First-principles data

HSE gives Cd5STe5Zn in P3m1, no. 156 a calculated max. energy gap near EF of 1.176 eV and a calculated highest occupied to lowest unoccupied eigenvalue gap of 1.176 eV.
optPBE-vdW gives Al replacing Sn (AlSn) in PPd6Sn2 in P31m, no. 157 (1/12 substitution) (remark: doubtful: it includes the strain energy of another functional's geometry) an energy of substitution of -1.1 eV.